First-principles data

## Mg2YBiO6 (R3)
DFT (PBEsol) results
effective mass of electrons: 0.47 m_0

## Zr2Ir2Al3Ga (Cm), +3% biaxial strain in the (010) plane
PET-OMat-S (machine-learned potential) results
total energy per atom referenced to zero strain: 15.18 meV/atom
half-trace of the in-plane stress tensor (compression negative): 4.220 GPa

## TiCr2S6 (C2/m), -1.5% uniaxial strain parallel to [010]
rVV10 results
longest S–neighbour distance in the first coordination sphere: 2.445 Å
⟨ε⊥⟩: 0.459 %

## Sr2Cu2O5 (Pbam)
PBEsol+DMFT results
max. long-lived d moment (PM state): 0.042 μB
largest unscreened (instantaneous) d-shell local moment: 0.862 μB
mass enhancement factor: 1.159

## Ta8Pb (I4/mmm)
DFT (PBEsol) results
density of states N(E) averaged over approximately EF ± 0.2 eV: 1.003 states/eV per atom

## PbHfSe3 (Amm2)
HSE06 hybrid DFT results
V/N: 28.8 Å³ per atom

## Y4ScP5 (I4/m)
r2SCAN meta-GGA results
density of states N(E) averaged over approximately EF ± 0.2 eV: 0.080 states/eV per atom

## rubidium dibromoiodide (R-3m), lattice parameters set to KIBr2 values
DFT (PBEsol) results
effective mass of electrons: 0.67 m_0